DFT results

Calculations on WOs9 (space group P63/mmc) with r2SCAN yield a shear elastic modulus of 264 GPa and a Young modulus of 653 GPa.

With HSE06, we obtain for Cs6BeGe8 (space group Fmm2) a ΔE_f of -0.17 eV atom⁻¹.